DFT results

formula	system	theory	remark	change in the ideal tensile strength from the clean boundary's [%]
Ta segregated to a substitutional site at the Σ5 (310)[001] STGB in fcc Cu	boundary decorated with one Ta atom per 0.20 nm², elongated along its normal at 0 K with the cross-section held fixed, bicrystal cell of 40 sites, smallest width 3.6 Å, interboundary distance 12 Å	PBEsol	not checked against measurements	26.1